Computed values

elementary step SiCl3N(CH3)2* → SiCl2N(CH3)2* + Cl* over the silicon-terminated (021) facet of C49-phase TiSi2 (axis convention a < c < b)
functional: rev-vdW-DF2
remark: not checked against measurements
reaction energy (each species adsorbed separately): -1.07 eV

ring opening of adsorbed cyclo[C(CHC)CCCHCH] to CCHCHC(C)CHC* on Ru(0001)
functional: optB88-vdW//rev-vdW-DF2
remark: not checked against measurements
reaction energy (each species adsorbed separately): -0.82 eV

Co (0001), bare, reaction Ru(tmm)(CO)3 → C7H5O3Ru* + H* (by C-H scission; Ru(tmm)(CO)3 = tricarbonyl(trimethylenemethane)ruthenium) at a full inhibitor layer of acetic acid (bound by AcOH → C2H3O2* + ½ H2; 6.8 per nm²), surface cell area 1.47 nm²
functional: rev-vdW-DF2//r2SCAN+rVV10
remark: not checked against measurements; the inhibitors move aside, over an unknown barrier
reaction energy (from the separated reactants to the adsorbed products): 2.36 eV

loss of one H atom from adsorbed CH3N(CH2)CH2CH2N(CH3)CH3 to the Al/Ni-terminated NiAl(110) surface, leaving CH3N(CH)CH2CH2N(CH3)CH3* and H*
functional: rev-vdW-DF2
remark: not checked against measurements
reaction energy (each species adsorbed separately): 0.18 eV